Computed values

compound	system	theory	remark	molecular adsorption energy (negative if bound) [eV]
amorphous Si3N4, surface groups: 4.3 NH2/nm² + 4.3 NH/nm²	tetrakis(dimethylamido)hafnium adsorbed, 1.16 nm² of surface per supercell	rev-vdW-DF2//r2SCAN+rVV10	not checked against measurements; one patch of a glass that a learned potential made; the adsorbed molecule has a nearly broken bond; the slab has a lower form	-0.98
a-InGaZnO4 with a surface OH coverage of 6.9 per nm²	(dimethylamino)trimethylsilane adsorbed, 1.16 nm² of surface per supercell	rev-vdW-DF2//r2SCAN+rVV10	not checked against measurements; one patch of a glass that a learned potential made; the slab has a lower form	-0.89
a-Al2O3 with a surface OH coverage of 7.2 per nm²	H2 adsorbed on a full inhibitor layer of butylphosphonic acid (bound by BuPO3H2 + OH* → PC4H10O3* + H2O; 5.4 per nm²), 1.11 nm² of surface per supercell	ωB97M-V//r2SCAN+rVV10	r2SCAN+rVV10 missed its lab check on layers' densities and losses; one patch of a glass that a learned potential made; the reference surface relaxed to a lower form; the slab has a lower form	-0.08
bare Cu(111) surface	(cyclopentadienyl)tris(dimethylamido)hafnium adsorbed on a full inhibitor layer of hexanethiol (bound by HexSH → C6H13S* + ½ H2; 6.1 per nm²), 1.48 nm² of surface per supercell	r2SCAN+rVV10	not checked against measurements	-0.51
bare Ru(0001) surface	methoxo(methyl)bis(methylcyclopentadienyl)hafnium adsorbed on a full inhibitor layer of acetylacetone (enol) (bound by Hacac → C5H7O2* + ½ H2; 2.5 per nm²), less one molecule per cell,, 1.57 nm² of surface per supercell	optB88-vdW//r2SCAN+rVV10	not checked against measurements	-1.26
Si(100)-(2×1), with one H on each dimer atom, carrying the product of Si-H* + MoCl5 → Si-MoCl4* + HCl	H2 adsorbed, 1.18 nm² cell	optB88-vdW//r2SCAN+rVV10	not checked against measurements	-0.05
a-SiO2 with a surface OH coverage of 4.1 per nm²	tricarbonyl(trimethylenemethane)ruthenium adsorbed on a full inhibitor layer of butanoic acid (bound by nPrCOOH + OH* → C4H7O2* + H2O; 3.4 per nm²), 1.45 nm² of surface per supercell	HSE06-D3(BJ)//r2SCAN+rVV10	not checked against measurements; one patch of a glass that a learned potential made; the slab has a lower form	-0.69
bare W(110) surface	dicarbonyl(methylcyclopentadienyl)(nitrosyl)molybdenum adsorbed on a full inhibitor layer of bis(dimethylamino)dimethylsilane (bound by SiMe2(NMe2)2 → SiC4H12N* + C2H6N*; 1.3 per nm²), 1.48 nm² of surface per supercell	rev-vdW-DF2//r2SCAN+rVV10	not checked against measurements	-0.22